Bi$_2$SbS [R-3m, rhombohedral] by LDA -> V/N 27.0 Å³ per atom
ordered InP$_{0.8}$Sb$_{0.2}$ [I-4, tetragonal] by PBEsol+D3(BJ) -> reciprocal of the direction-averaged inverse hole effective mass 0.101 m_e
Al4PAs2Sb [I-4] by PET-OMAD-S (machine-learned potential) -> bulk modulus B 66 GPa
ordered Ba$_{0.5}$Ca$_{0.5}$S [R-3m, rhombohedral] by r2SCAN+SOC -> V/N 27.9 Å³ per atom
Zn$_5$HgCdSe$_7$ [R3m, rhombohedral] by MACE-MPA-0+D3(BJ) (machine-learned potential) -> G$_{Hill}$ 19.58 GPa, Hill-averaged Young's modulus 52.79 GPa, second-order elastic constant C$_{11}$ 89.26 GPa, second-order elastic constant C$_{12}$ 41.80 GPa, second-order elastic constant C$_{13}$ 38.13 GPa, second-order elastic constant C$_{33}$ 106.3 GPa
Ga$_2$TeS$_2$ [I4$_1$md, tetragonal] by PBEsol -> V/N 25.2 Å³ per atom
Ag$_4$Rb$_3$KSe$_4$ [I4mm, tetragonal], [001]–[110] shear strain: +5.4% by MACE-MPA-0 (machine-learned potential) -> lowest zone-center optical phonon frequency (negative if imaginary) 30.64 cm-1
Hg$_6$S$_5$Se [P3m1, trigonal] by Stillinger-Weber (force field) -> V/N 25.6 Å³ per atom